Computed values

r2SCAN+rVV10 gives NO/Ge(100)-(2×1)-Cl (one Cl bonded to each dimer atom) (non-dissociative adsorption, θ = 0.78 nm⁻²) (remark: at best metastable, as a reacted form is lower in r2SCAN+rVV10) a deformation energy of the substrate of 0.10 eV, an E(adsorbate in adsorbed geometry) − E(relaxed free adsorbate) of 0.00 eV, an E<sub>int</sub> between the deformed adsorbate and surface of -0.25 eV, a dispersion component of the adsorption energy from the nonlocal correlation functional of -0.19 eV, a ΔZPVE upon adsorption of 0.04 eV and a harmonic wavenumber of the highest-frequency adsorbate mode of 1888 1/cm.
r2SCAN + harmonic transition-state theory gives a near-interface Si dangling bond with two O and one Si back-bonds at SiO<sub>2</sub> on Si(111) (1.4 Å into the amorphous SiO2 from interface 1, total charge 0, reaction: Si• + HF → Si-F + H) (remark: one path at one site in one model; the released atom ends up bonded, not free; only H's modes are counted, with one too many at the saddle; no tunnelling; not checked against measurements) a factor by which the forward reaction is faster with hydrogen than with deuterium at 125 °C of 1.1 and a factor by which the forward reaction is faster with hydrogen than with deuterium at 400 °C of 1.1.
LAK on r2SCAN geometries gives an O atom (bonded to 3 In and 1 Zn; to 2 In and 1 Zn without the defect; 3.32 Å from the defect) at interstitial H (charge -1; as H on metal; nearest metals In at 1.8 Å, In at 1.9 Å, Zn at 2.6 Å, In at 3.2 Å and Zn at 3.5 Å) in a-InZnO (In:Zn = 2:1) (remark: such values missed their lab check; a learned potential made the glass; usually not the lowest form at this charge) a ¹⁷O QCC (C_Q) of 6.03 MHz.
LAK on r2SCAN geometries predicts that an H atom (of a hydroxyl; nearest O at 0.986 and 1.79 Å; its O has Ga at 1.94 Å (which has 4 O), Zn at 2.03 Å (4 O), Zn at 2.28 Å (5 O)) at interstitial H (charge -1; as a hydroxyl; nearest metals Zn at 2.4 Å, Ga at 2.4 Å, Zn at 2.4 Å, Zn at 2.7 Å and Ga at 3.1 Å) in amorphous InGaZnO_x (In/Ga/Zn molar ratio 2/1/3) (remark: such values missed their lab check, which had only other elements; a learned potential made the glass; it may ionize in a larger cell; metals trap two of the electrons, and in HSE06 such forms are almost never as stable as charge +1) has a ²H quadrupole coupling constant C_Q of 0.226 MHz and an electric-field-gradient (EFG) asymmetry η of 0.04.
DFT-PBEsol gives 1L In<sub>2</sub>SeTe<sub>2</sub> (α-In<sub>2</sub>Se<sub>3</sub> prototype, bottom→top Te-In-Se-In-Te) (in a form with sixfold metals and the middle anion off-centre, on its own relaxed lattice) (remark: not checked against measurements; the gap closes away from the polar form, so it's sensitive to the k-mesh) an energy relative to the polar phase of 80.70 meV per 5-atom cell.
ωB97M-V//r2SCAN+rVV10 predicts that F<sub>2</sub> on fluorinated bixbyite In<sub>2</sub>O<sub>3</sub>(111) (3.4 bridging F/nm²) (non-dissociative adsorption, θ = 0.56 nm⁻²) (remark: not checked against measurements; at best metastable, as a reacted form is lower in r2SCAN+rVV10) has an electronic adsorption energy ΔE<sub>ads</sub>, exothermic negative of 0.38 eV.
r2SCAN ΔSCF predicts that In on Ga's site next to interstitial H in wurtzite GaN (P63mc) (charge -1, atom: In with 1 H at 1.93 Å and 4 N at 2.14 to 2.15 Å, part of the defect) (remark: such values missed their lab check, which had only other elements) has an In 3d core-level binding energy shift relative to substitutional In on the Ga site in charge state 0 of -0.79 eV, an initial-state In 3d binding-energy shift with respect to the In_Ga defect with charge 0 of -0.75 eV and a final-state component of the In 3d CLS (vs. In_Ga with q = 0) of -0.04 eV.
HSE06 ΔSCF on r2SCAN+rVV10 geometries predicts that a Hf atom (bonded to 4 N, and to F of the surface) of intact adsorbed Hf(NEtMe)4 on α-cristobalite SiO<sub>2</sub>(101) at a surface fluorine coverage of 4.9 nm⁻² (adsorption density 0.61 nm⁻²) (remark: not checked against measurements; less sure for a transition metal in a compound) has a ΔE<sub>B</sub>(Hf 4f7/2) relative to Hf with 4 N nearest neighbors in gas-phase Hf(NEtMe)4 of 1.21 eV.
r2SCAN molecular dynamics gives one impact of a neutral 25 eV Ar atom on single layer of WSe<sub>2</sub> (along the surface normal, projectile path 1.12 Å from Se at the top and 1.16 Å from W 1.7 Å down from the top, 0 K slab, depths from the highest atom of the host, negative above it) (remark: one trajectory, not a mean) a nearest-neighbor distance of the projectile at t = 1.2 fs of 3.84 Å, a nearest-neighbor distance of the projectile at t = 7.1 fs of 3.22 Å, a nearest-neighbor distance of the projectile at t = 13 fs of 2.63 Å, a nearest-neighbor distance of the projectile at t = 19.2 fs of 2.08 Å, a nearest-neighbor distance of the projectile at t = 26.4 fs of 1.74 Å and a nearest-neighbor distance of the projectile at t = 39.6 fs of 1.84 Å.
rev-vdW-DF2 gives the reaction Zr(MeCp)2* + H* → Zr(MeCp)* + MeCpH* on Al-terminated D023-ZrAl3(110) (MeCpH: 1-methylcyclopentadiene) (remark: the saddle is only one stage's, and another may be higher; DFT didn't follow the whole path; an earlier saddle may be higher) a zirconium-carbon distance in the activated complex (bond being broken) of 2.65 Å, a carbon-hydrogen distance in the activated complex (bond being formed) of 1.57 Å, a magnitude of the TS imaginary frequency with the slab atoms held fixed of 1079 1/cm, a net Bader charge of the adsorbate at the transition state of -0.28 e and a ZPE difference between transition state and initial state of -0.02 eV.
optB88-vdW on rev-vdW-DF2 geometries gives an ordered monolayer of the amine C6H7N (R-NH2 → RNH2*, R = phenyl) on bare rutile GeO<sub>2</sub>(110) (remark: this kind of calculation missed its lab check; sensitive to the slab's thickness; at one density or more, not every molecule is bonded to the surface) an energetically most favorable coverage on a per-molecule basis (out of 2.8, 3.74 and 4.2) of 2.80 molecules/nm².
r2SCAN on HSE06 geometries predicts that the point defect Mn<sub>Ti</sub> in anatase (titania) (charge +1, spin 2, about Cs symmetry, nucleus: O with 1 Mn at 1.94 Å and 2 Ti at 2.10 to 2.32 Å, 1.94 Å from the atom with the most spin) (remark: a lower, rearranged state exists; a state with opposed spins is lower; the ground state is unsure) has an eQV_zz/h at the ¹⁷O nucleus of -11.5 MHz and an atomic spin population (Voronoi partitioning) of 0.805 electrons.
ωB97X-D3(BJ) gives gaseous Ta(OH)3Br2 a dipole moment of 1.69 D.
DFT-r2SCAN predicts that GaSb (gallium antimonide) (No. 216) (under (110)[001] shear, all other stress components relaxed) has a lowest vibrational frequency of a small supercell strained 28% in shear (rigid translations removed, imaginary shown as negative) of 1.00 THz.
DD-PBE0 on HSE06 geometries gives P on Si's site next to Ti on Si's site in 4H-SiC (P63mc) (4H polytype, charge 0, spin 1/2, on the quasi-cubic site of Si and the quasi-cubic site of Si, about C1 symmetry, nucleus: Si with 4 C at 1.84 to 1.89 Å, 3.09 Å from the atom with the most spin) an atomic spin population (Voronoi partitioning) of 0.011 electrons.
r2SCAN+rVV10 predicts that a Si dangling bond (backed by one Ge, one O and one Si) near the interface of HfO2/SiO2 on Si0.5Ge0.5(001) strained to Si (0.4 Å into the Si0.5Ge0.5 from interface 4, the lower (001) face of Si0.5Ge0.5 against SiO2, total charge 0, reaction: Si• + H2O → Si-OH + H) (remark: one path at one site in one model; the released atom ends up bonded, not free; more than one step, with one saddle converged; not checked against measurements) has a transition-state energy, E<sub>TS</sub>, with the bare neutral dangling bond and H<sub>2</sub>O in the gas phase as the energy zero of -0.21 eV.
PBE0-D3(BJ)//ωB97X-D3(BJ) gives the reactant complex of the gas-phase insertion Al(CH3)2Cl + SiHCl → Al(SiHClCH3)(CH3)Cl (singlet) (remark: not checked against measurements) an enthalpy minus the summed enthalpies of the isolated reactants, all at 298 K of -114.1 kJ mol⁻¹.
r2SCAN+rVV10 predicts that the band of the rock of SiH3 bonded to O (mixed with the skeletal bend at SiH3 bonded to O; 2 modes per cell) at the reacting site after the step O-H* + SiH3(NiPr2) → O-SiH3* + HNiPr2 on amorphous InGaZnO4 with 6.9 OH per nm² (1.2 nm² cell) (remark: one small patch, and a learned potential made the glass; the product may have lower forms) has a proportion of the band due to the named motion of 75 %.
r2SCAN+rVV10 with HSE06 band edges gives the point defect Pd<sub>Mo</sub> in α-molybdenum ditelluride (remark: less sure for a partly filled d or f shell) a trap level E<sub>t</sub> − E<sub>v</sub> (0/+) of 0.51 eV, a trap depth E<sub>c</sub> − E<sub>t</sub> (0/+) of 0.68 eV, a trap level E<sub>t</sub> − E<sub>v</sub> (−/0) of 0.88 eV and a trap depth E<sub>c</sub> − E<sub>t</sub> (−/0) of 0.31 eV.
DFT-r2SCAN predicts that an O atom (bonded to 1 In and 2 Ga; 2.80 Å from the defect) at an O vacancy (charge +2; the missing O was bonded to 3 In and 1 Ga; nearest metals In at 2.3 Å, Ga at 2.4 Å, In at 2.5 Å, In at 3.2 Å and Ga at 3.5 Å) in amorphous In-Ga oxide (In:Ga = 2:1) (remark: not checked against measurements; a learned potential made the glass; without the cell's charged background, about 0.2 eV higher per unit of positive charge; with the core hole its sign may differ) has an initial-state contribution to the O 1s binding energy shift from the average over O atoms in the defect-free film of -0.03 eV and an initial-state ΔBE(O 1s) vs. the same atom without the defect of 0.24 eV.
DFT-HSE06 predicts that Si on Hf's site next to Si on Hf's site in monoclinic HfO2 (P21/c) (in its lowest form at each charge) (remark: not checked against measurements) has a relaxation volume of the defect with charge -2, electron chemical potential at the VBM of 5.1 Å³, a defect relaxation volume in charge state -2 at E<sub>F</sub> = E<sub>CBM</sub> of 5.0 Å³, a strain derivative of the defect formation energy, dE_f/dε, for biaxial tension in the (001) plane, q = -2, E<sub>F</sub> at the VBM of 1 meV/% and a dE^f/dε under [100] uniaxial tension, charge state -2, E<sub>F</sub> = E<sub>V</sub> of -109 meV/%.
rev-vdW-DF2 predicts that the band of the Si-H stretch of SiH bonded to three Si (one mode per cell) beside the reacting site before the step SiH2Cl2(g) → SiHCl2* + H* (at two bonded surface atoms (bare Ge and bare Ge)) on H/Si(110) (H-capped everywhere but the reacting site) (cell area 1.3 nm²) has a vibrational frequency in the harmonic approximation of 2065 1/cm.
DFT-r2SCAN gives an O atom (neighbours Ga at 1.88 Å (which has 5 O), Ga at 1.90 Å (5 O), Ga at 1.97 Å (4 O); 2.43 Å from the defect) at interstitial H (charge -1; as H on metal; nearest metals Ga at 1.6 Å, Ga at 1.7 Å, Ga at 2.7 Å, Ga at 3.1 Å and Ga at 3.1 Å) in a-InGaO (In:Ga = 1:5) (remark: such values missed their lab check; a learned potential made the glass; usually not the lowest form at this charge) a ¹⁷O QCC (C_Q) of 5.79 MHz and an electric-field-gradient (EFG) asymmetry η of 0.42.
r2SCAN-D4/SMD//B3LYP-D4 with 12 explicit outer waters predicts that [Au(C<sub>2</sub>H<sub>5</sub>NO<sub>2</sub>)(OH)(H<sub>2</sub>O)<sub>2</sub>]²⁺ = [Au(C<sub>2</sub>H<sub>4</sub>NO<sub>2</sub>)(OH)(H<sub>2</sub>O)]⁺ + H<sub>2</sub>O + H⁺ (aqueous) (ligand, in any protonation state: glycinate) (remark: the same calculation in ωB97M-V/SMD missed its lab check; the method's mean absolute error on like measurements is 2.6 log units; a structure keeps a stray imaginary mode) has a pKa value at 25 °C of -5.7.